Formula	Space group	Theory	Atomic volume [Å^3/atom]
AlW2B2	#119	DFT-r2SCAN	11